We ran LAK on ZrSiC2 in R3m, rhombohedral and found that its electron effective mass is 0.49 electron masses.
When Mg2GeSiN4 in Pc, monoclinic is calculated with rVV10, the electron effective mass is 0.30 electron masses.
We ran PBE on Ge5STe4 in Cm, monoclinic and found that its electron effective mass is 0.23 electron masses.
When Mg4Si3GeN8 in P1 is calculated with PBE+D3, the electron effective mass is 0.33 electron masses.
When Nb4LiNa3O12 in R3, rhombohedral is calculated with PBE, the electron effective mass is 2.32 electron masses.
We ran PBE on AlInCaO4 in R3m, rhombohedral and found that its electron effective mass is 0.33 electron masses.
We ran PBEsol+D3 on SiGe5N8 in R-3m, rhombohedral and found that its electron effective mass is 0.38 electron masses.
When a 2D form of Ga2TeSe in P63mc, hexagonal (thickness of 4 layers) is calculated with PBE+D3(BJ) (remark: doubtful), the electron effective mass is 0.15 electron masses.